DFT results

compound	case	functional	mean interatomic distance of bonded Rh–Cl pairs linking added atoms and substrate [Å]
fcc Rh(111) with one adsorbed Cl atom per cell	100 Å² surface cell	r²SCAN	2.43